{"formula": "Ta4TiN5", "sg": "P63/mmc", "case": "(10-13) slab", "xc": "r2SCAN meta-GGA", "specific surface energy [J/m^2]": 2.93}
{"formula": "TaTi47Hf15Si", "sg": "Pm", "case": "compare: mixture", "xc": "RPBE against the same mixture relaxed again", "RPBE energy relative to the mixture of competing phases [meV/atom]": 46}
{"formula": "Os2TaZr", "sg": "Fm-3m", "xc": "r²SCAN+rVV10", "magnetic moment [Bohr magnetons per atom]": 0.00}
{"formula": "WCuCs3S5", "sg": "P21/m", "xc": "r²SCAN+rVV10", "magnetic moment [Bohr magnetons per atom]": 0.00}
{"formula": "Mo4TaHf3C8", "sg": "P63/mmc", "xc": "r2SCAN meta-GGA", "E_f [eV/atom]": -0.56}
{"formula": "NbRbTeO6", "sg": "Imma", "xc": "r2SCAN meta-GGA", "shear modulus [GPa]": 90, "Young's modulus [GPa]": 217}
{"formula": "Ti24Ge5N21", "sg": "P-3m1", "xc": "DFT (PBEsol)", "average surface energy of the equilibrium crystal shape [J/m^2]": 1.09, "Wulff area ratio A_{hkl}/A_total for the dominant form [%]": 71, "Wulff shape flatness": 4.47, "elongation of the Wulff shape": 1, "Wadell sphericity of the Wulff polyhedron": 0.62, "ΔEf (5 nm particle) [eV/atom]": -1.558}
{"formula": "Ga2Ni4Ge5", "sg": "R-3m", "case": "(0001) slab, spin polarisation off", "xc": "r2SCAN meta-GGA", "specific surface energy [J/m^2]": 0.83}
{"formula": "HfGa5MnY17O36", "sg": "Cm", "case": "(010) slab", "xc": "r2SCAN meta-GGA", "specific surface energy [J/m^2]": 1.90}
{"formula": "Ta8Al8Nd3Sr13O48", "sg": "I-4", "xc": "r2SCAN meta-GGA", "volume [Å³ per atom]": 11.8}
{"formula": "La2CuSe4O12", "sg": "P21/c", "xc": "r²SCAN+U+rVV10", "magnetic moment [Bohr magnetons per atom]": 0.00}
{"formula": "Bi5Te4Se2Cl2", "sg": "R-3m", "xc": "r²SCAN+rVV10", "ρ [g cm⁻³]": 7.02, "E_compound − E_competing phases [meV/atom]": 49, "cohesion energy [eV/atom]": 2.84, "electronic density of states at the Fermi level N(EF) [per eV per atom]": 0.25}
{"formula": "Al3CsSi2F18", "sg": "P-3m1", "xc": "r2SCAN meta-GGA", "ρ [g cm⁻³]": 2.40, "cohesion energy [eV/atom]": 5.13}
{"formula": "InMg11Se8S4", "sg": "P1", "case": "(01-1) slab", "xc": "r2SCAN meta-GGA", "remark": "may be polar", "specific surface energy [J/m^2]": 0.67}
{"formula": "Y3C4I2", "sg": "P2/c", "xc": "rev-vdW-DF2", "volume [Å³ per atom]": 21.1}
{"formula": "Au13AgCu8Pd2", "sg": "Cmm2", "xc": "r2SCAN meta-GGA", "magnetic moment [Bohr magnetons per atom]": 0.00}